DFT results

Q: What does DD-PBE0 on HSE06 geometries give for a pair made of a zirconium substitutional on silicon and a carbon substitutional on silicon (Zr_Si–C_Si) in low quartz (SiO2) (charge +1, spin 1/2, about C1 symmetry, nucleus: O with 1 C at 1.30 Å and 1 Si at 1.69 Å, 2.74 Å from the atom with the most spin)?
A: The isotropic ¹⁷O hyperfine coupling a is -9.00 MHz, the axial ¹⁷O hyperfine coupling b (A∥ = a + 2b) is -2.05 MHz, the quadrupole coupling eQVzz/h of ¹⁷O is -9.11 MHz and the net spin on the atom (in its Voronoi cell) is 0.011 electrons.

Q: What does optB88-vdW//rev-vdW-DF2 give for the reaction Ru(acac)2(CO)2* + O* → Ru(CH3C(O)CHC(CH2)O)(acac)(CO)2* + OH* on Ru(0001) precovered with 7.5 O per nm² (1.59 nm² cell, acac: acetylacetonate) (remark: the same calculation in rev-vdW-DF2 missed its lab check on clean surfaces' barriers)?
A: The activation barrier from the separately adsorbed reactants is 1.08 eV.

Q: What does optB88-vdW//rev-vdW-DF2 give for AlH(CH3)2* on Al/Rh-terminated RhAl(110) precovered with 3.0 CH2CHCH2/nm² (slab cell with a surface area of 1.01 nm²) (remark: the same calculation in rev-vdW-DF2 missed its lab check on clean surfaces; a bond is so stretched that an adsorbate may be little more than its pieces)?
A: The change in adsorption energy from the clean surface (positive if weaker) is 0.02 eV.

Task: estimate the HSE06 result for interstitial Ti in zinc-blende GaAs (space group F-43m) (charge +1, spin 3/2, about Td symmetry, nucleus: Ga with 4 As at 2.45 to 2.46 Å, 8.39 Å from the atom with the most spin, mean of 24 alike).
Answer: net spin on the atom (in its Voronoi cell) 0.001 electrons and net p spin on the atom (in its PAW sphere) 0.001 electrons